According to DFT-r2SCAN, interfacial S at coincident Cu(111)/w-AlN(0001) (Al-terminated) (1 solute per 0.72 nm², 13:9 surface unit cell match, twist angle 13.9°, AlN strain -2.2% and -2.2%) (remark: not checked against measurements; an idealized interface, with no sites tried inside the AlN) has an energy change on moving the solute from a substitutional site in bulk Cu to the most stable segregation site of -1.38 eV.